DFT results

| Formula | Symmetry | Theory | Range-separation parameter of the model dielectric function [Å⁻¹] |
|---|---|---|---|
| BaSrHfZrO6 | F-43m | a fit to the RPA's screening (on r2SCAN's bands) | 1.42 |
| SrCa2(PO4)2 | R-3m | a fit to the RPA's screening (on r2SCAN's bands) | 1.48 |
| Ag2CdSiS4 | I-42m | a fit to the RPA's screening (on r2SCAN's bands) | 1.27 |
| chalcopyrite AgInSe2 | I-42d | a fit to the RPA's screening (on r2SCAN's bands) | 1.17 |